{"compound": "a free-standing (0001) film of 6 cation layers cut from wurtzite (P63mc) ZnO", "system": "2×2 cell, with 1 × (NH2⁻ added on the positive face and H⁺ added on the negative face) per 36 Å² cell", "method": "r²SCAN+rVV10", "remark": "not checked against measurements", "bulk-referenced out-of-plane strain between cation planes 1 and 2 (labeled from the face with positive bound polarization charge) [%]": -4.2, "bulk-referenced out-of-plane strain between cation planes 2 and 3 (labeled from the face with positive bound polarization charge) [%]": -2.0, "bulk-referenced out-of-plane strain between cation planes 3 and 4 (labeled from the face with positive bound polarization charge) [%]": -2.2, "bulk-referenced out-of-plane strain between cation planes 4 and 5 (labeled from the face with positive bound polarization charge) [%]": -2.1, "bulk-referenced out-of-plane strain between cation planes 5 and 6 (labeled from the face with positive bound polarization charge) [%]": -1.8}
{"compound": "lone W adatom on two epitaxial Rh monolayers strained to the in-plane lattice of the underlying Ru(0001)", "method": "r²SCAN+rVV10", "remark": "not checked against measurements; the slab's magnetism may be an artefact; the added element's arrangement is assumed", "minimum activation energy for surface diffusion by hopping [eV]": 0.502}
{"compound": "In segregated at the Σ3 (112)[11̄0] symmetric tilt grain boundary in fcc Rh", "system": "Γ = 1/0.71 atoms/nm²", "method": "r²SCAN", "remark": "this method missed its lab check", "segregation energy at the most stable site, relative to a substitutional site in bulk Rh (negative = favorable segregation) [eV]": -0.36}
{"compound": "hydroxylated (101) face of α-cristobalite SiO₂ with 4.9 OH nm⁻² present as single silanols", "system": "band of the O-H stretch of OH bonded to Si (one mode per cell) at the reacting site before the step O-MoOCl3* + H → O-MoOCl2* + HCl (earlier: MoOCl4 binds at O-H and loses Cl as HCl), lateral cell size 1.6 nm²", "method": "GGA-PBEsol", "average length of the stretching bonds [angstrom]": 0.973}
{"compound": "β-Si3N4(0001) with 6.0 NH2 and 6.0 NH per nm²", "system": "band of the wag of NH2 bonded to Hf and Si (the 3rd highest in wavenumber of 3 such; one mode per cell) at the reacting site after the step N-HfCl3* + N2H4 → N-HfCl2(NHNH2)* + HCl (earlier: HfCl4 binds at N-H and loses Cl as HCl), 1.5 nm² cell", "method": "r²SCAN+rVV10", "remark": "the product may have lower forms; less sure, as it couples to atoms that were held", "contribution of the assigned motion to the band [%]": 66}
{"compound": "bare Au(111)", "system": "ordered monolayer of the carboxylic acid C13H23F3O2 (R-COOH → RCOO* + ½ H2, R = 12,12,12-trifluorododecyl), 3.92 molecules per nm², 2 per cell", "method": "rev-vdW-DF2", "remark": "this kind of calculation missed its lab check; such changes were mostly too negative; without the herringbone reconstruction", "work function change upon coating [eV]": 0.50}
{"compound": "rock salt-type ZnO:Na,Ga (16.7% Na, 16.7% Ga, relative to all cations)", "system": "cell and ions relaxed to zero stress, single Zn₃₂Na₈Ga₈O₄₈ SQS cell", "method": "r²SCAN", "remark": "the same calculation in r2SCAN+rVV10 missed its lab check", "ΔE vs. wurtzite (B4) [meV per formula unit]": 64.6}
{"compound": "reaction Mo(N(CH3)2)4* + H* → Mo(N(CH3)2)3* + HN(CH3)2* on Si-terminated Mo5Si3(110)", "method": "RPBE//rev-vdW-DF2", "remark": "this method puts whole depositions too far uphill", "reaction energy for separately adsorbed reactants and products [eV]": -0.25}
{"compound": "clean (001)-oriented monoclinic HfO₂ surface", "system": "C atom (in C6H16NSi; bonded to H, N and 2 C; one of 2 alike) of reacted SiH3(NiPr2) (split into C6H16NSi (on Hf and O) and H (on Hf)), coverage 0.95 × 10¹⁴ cm⁻²", "method": "r²SCAN+rVV10", "remark": "the surface is metastable, as it has a lower form; other products may be lower", "r(C-H) [angstrom]": 1.09, "r(C-N) [angstrom]": 1.48, "C–C bond length [angstrom]": 1.53, "vertical offset Δz from the highest non-H atom of the pre-adsorption surface [angstrom]": 3.0}
{"compound": "W(110)-(2×1)-O surface, 0.5 ML O in threefold hollows", "system": "band of the antisymmetric deformation of CH3 bonded to Si (6 modes per cell) at the reacting site after the step SiMe3(NMe2) → SiMe3* + NMe2*, lateral cell size 1.1 nm²", "method": "r²SCAN+rVV10", "remark": "such values missed their lab check in r2SCAN+rVV10; the product may have lower forms", "position of the band's lowest-lying mode in the harmonic approximation [1/cm]": 1420, "highest harmonic normal-mode frequency within the band [1/cm]": 1448}
{"compound": "amorphous phase of InGaZnO₄ (270 K/ps quench)", "system": "Ga atom (neighbours O at 1.78, 1.83 and 1.88 Å; H at 2.08 Å; nearest metal In at 2.72 Å; 2.08 Å from the defect) at an O vacancy holding one H (charge 0; as H on metal; the missing O was bonded to 2 In and 1 Ga; nearest metals In at 2.0 Å, In at 2.1 Å, Ga at 2.2 Å, Ga at 3.4 Å and In at 3.5 Å)", "method": "LAK on r²SCAN geometries", "remark": "a learned potential made the glass; the structure isn't a minimum in HSE06; this form is never the stable one in HSE06", "s-channel spin population in the atom's projector augmented-wave sphere [electrons]": 0.025, "l = 1 projected spin population in the atom's PAW augmentation sphere [electrons]": 0.045, "spin-up minus spin-down d occupation in the atom's PAW sphere [electrons]": 0.016}
{"compound": "amorphous In-Ga oxide (In:Ga = 1:2)", "system": "O atom (bonded to 1 In and 2 Ga; 2.63 Å from the defect) (the higher in coupling of 2 such) at an O vacancy holding two H (charge 0; as two H on metals; the missing O was bonded to 3 Ga; nearest metals Ga at 1.9 Å, Ga at 2.3 Å, Ga at 2.4 Å, Ga at 2.9 Å and Ga at 3.0 Å)", "method": "LAK on r²SCAN geometries", "remark": "such values missed their lab check; a learned potential made the glass", "¹⁷O C_Q [MHz]": 3.87}